MgZrNi4 (F-43m); HSEsol; electronic DOS in a window of about ±0.2 eV centered on the Fermi energy 0.398 states/eV per atom
HfW2CrN2 (P4mm); OFR2; electronic DOS in a window of about ±0.2 eV centered on the Fermi energy 0.363 states/eV per atom
Zn4S2SeTe (R3m); DFT-r2SCAN; electronic DOS in a window of about ±0.2 eV centered on the Fermi energy 0.154 states/eV per atom
Nb3Zn2 (I4/mmm); DFT-PBEsol; electronic DOS in a window of about ±0.2 eV centered on the Fermi energy 0.817 states/eV per atom; shear modulus (VRH average) 19.04 GPa; Young's modulus (Voigt–Reuss–Hill average) 54.65 GPa; elastic stiffness constant C11 191.3 GPa; elastic stiffness constant C12 127.3 GPa; elastic stiffness constant C13 107.1 GPa